PBEsol gives Pb2SnZnSe4 in Pm a cell volume per atom of 30.0 Å³/atom.

r2SCAN predicts that Ti2WIn in P4/mmm has a DOS near E_F (about ±0.2 eV) of 0.591 states/eV per atom, an average electron speed at the Fermi level of 3.603 10⁵ m/s, a direction-averaged ω_p of 3.747 eV, a free-carrier plasma energy in the ab plane of 3.873 eV, a free-carrier plasma energy in the c direction of 3.481 eV and a product of resistivity and electron mean free path, averaged over directions of 14.91 10⁻¹⁶ Ω m².

r2SCAN predicts that SrSnPbTe3 in Imm2 has a cell volume per atom of 35.2 Å³/atom.

PBEsol gives Ba3SrO4 in Pm-3m (+1.5% shear strain between [110] and [001]) (remark: without LO-TO splitting) a top zone-centre optical mode of 219 1/cm.

PBEsol gives CoZnSi in P21/m a lowest q = 0 optical phonon frequency ν_opt (minus sign if imaginary) of 110.4 1/cm.

PET-OMat-S (machine-learned potential) gives Sn2SiGe2 in R3m a bulk elastic modulus of 49 GPa.

PBEsol predicts that InSbS4 in C2/m (remark: doubtful) has a m_e* of 0.26 mₑ.

BEEF-vdW predicts that Y4Si3Ge5 in C2 has a DOS near E_F (about ±0.4 eV) of 0.376 states/eV per atom and a ΔE_mix vs. I41/amd YSi2 and I41/amd YGe2 of 29.37 meV atom⁻¹.

PBEsol gives Hf4CN3 in Cmmm (cell parameters taken from Ti4CN3) an electron-phonon coupling constant λ of 0.406 and an electron MFP at 300 K of 13.78 nm.

GAM predicts that orthorhombic SrZrO3 in Pnma has a direction-averaged optical dielectric constant of 4.524 and a long-wavelength refractive index n_∞ averaged over polarisation directions of 2.127.

PBEsol gives WMoRu5Cu in Amm2 (remark: without LO-TO splitting) a top zone-centre optical mode of 255 1/cm.

PET-OMat-S (machine-learned potential) predicts that HfRhPtAl in I-4m2 has an isotropic shear modulus μ (Hill approximation) of 37.95 GPa, an E_VRH of 106.5 GPa, a second-order elastic constant C11 of 195.9 GPa, a second-order elastic constant C12 of 191.0 GPa, a second-order elastic constant C13 of 150.9 GPa and a second-order elastic constant C33 of 275.9 GPa.

HSE06 predicts that BaCu2Si in R-3m has a cell volume per atom of 21.7 Å³/atom.

SevenNet-l3i5 (machine-learned potential) gives SrHfP2O8 in P-3 a second-order elastic constant C44 of 38.25 GPa, a ν_VRH of 0.292, a polycrystalline P-wave velocity of 5.139 km s⁻¹, a transverse elastic wave velocity in the polycrystal of 2.786 km s⁻¹ and a Debye temperature derived from elastic moduli of 380.2 K.

r2SCAN+SOC predicts that Hf2Nb2In in I4/mmm has an E_f of -0.16 eV/atom.

PBEsol+SOC predicts that Pr2Zr2O5S2 in I4/mmm has a magnetic moment of 0.36 μB/atom.

PBEsol predicts that GaAl3As4 in P-43m (+1.5% biaxial strain in the (001) plane) (remark: without LO-TO splitting) has a top zone-centre optical mode of 368 1/cm.

AM05 gives MgAs2 in P21/m a calculated band gap E_g of 0.00 eV.

optB88-vdW gives Hf4NbVC6 in C2/m a DOS near E_F (about ±0.4 eV) of 0.302 states/eV per atom.

MACE-MPA-0 (machine-learned potential) predicts that Hf2IrAl3 in R-3m (remark: without LO-TO splitting) has a top zone-centre optical mode of 390 1/cm.

r2SCAN+D3(BJ) predicts that C3BrN in P21/m (remark: doubtful: it relaxed to a cell whose proportions differ from the given one's by over 8%) has a m_e* of 1.01 mₑ.

r2SCAN predicts that Sc2MnAgC in P4/mmm (uniaxially strained by +1.5% along [001]) has a unit-cell edge length a of 4.558 Å, a lattice parameter c of 3.954 Å, a mass per unit volume of 5.351 g cm⁻³, a mean distance to the closest neighbouring atom of 2.306 Å, a minimum first-shell coordination distance d_min of Mn of 1.977 Å and a longest Mn bond length in the first coordination shell of 1.977 Å.

PBEsol predicts that La2YTi in Pmmm (cell parameters taken from La2YSc) (remark: doubtful: it relaxed to a cell whose proportions differ from the given one's by over 8%) has a DOS near E_F (about ±0.2 eV) of 1.513 states/eV per atom, an average electron speed at the Fermi level of 2.391 10⁵ m/s, a direction-averaged ω_p of 3.390 eV and a product of resistivity and electron mean free path, averaged over directions of 14.14 10⁻¹⁶ Ω m².

HSE06 predicts that BaSrAsI in R3m (cell parameters taken from BaSrSbI) has a calculated direct band gap of 2.279 eV.

PBEsol+DMFT gives SrMnSn in P4/nmm (remark: not the ground state) a largest paramagnetic-state d-shell local moment at long times of 3.599 μ_B and a maximum equal-time d-shell moment of 3.714 μ_B.

PBEsol predicts that RbCs2P in Fm-3m has a lowest q = 0 optical phonon frequency ν_opt (minus sign if imaginary) of 55.66 1/cm and a n_e − n_o of 0.000.

r2SCAN gives Sr2ZnO3 in Pnma ((100) in-plane biaxial strain of +1%) (remark: without LO-TO splitting) a top zone-centre optical mode of 532 1/cm.

r2SCAN predicts that Ti2Rh in I4/mmm ((100) in-plane biaxial strain of +0.5%) has a lattice parameter c of 9.855 Å, a mass per unit volume of 7.186 g cm⁻³, a mean distance to the closest neighbouring atom of 2.681 Å, a minimum first-shell coordination distance d_min of Rh of 2.681 Å, a longest Rh bond length in the first coordination shell of 2.681 Å and a strain along the (100) plane normal of -0.347 %. As measured, unstrained Ti2Rh (MoSi2 type, I4/mmm) has a = 3.06, c = 9.81 Å (alloy with 30 at.% Rh). As measured, unstrained Ti2Rh (phase not stated) has a density of 6.76 g/cm³.

PBEsol gives CoNiTe2O2 in P4mm (remark: without LO-TO splitting) a top zone-centre optical mode of 583 1/cm.

PBEsol gives Mg2Ge4Te3Se3 in Cm (remark: doubtful) a direction-averaged optical dielectric constant of 23.31 and a long-wavelength refractive index n_∞ averaged over polarisation directions of 4.828.

optB88-vdW predicts that 1T-SiTe2 in P-3m1 (uniaxially strained by +2% along [11-20]) has a lowest q = 0 optical phonon frequency ν_opt (minus sign if imaginary) of 81.50 1/cm.

r2SCAN predicts that SrCd2AgZn in Fmm2 has a DOS near E_F (about ±0.4 eV) of 0.496 states/eV per atom and a Γ-point frequency of the computational cell's topmost phonon branch of 179.4 1/cm.